Calculated properties

RuPd2Pt9 in P4/mmm
functional: r²SCAN
average net Bader charge per Ru atom: 0.61 e
average net Bader charge per Pd atom: 0.17 e
average net Bader charge per Pt atom: -0.10 e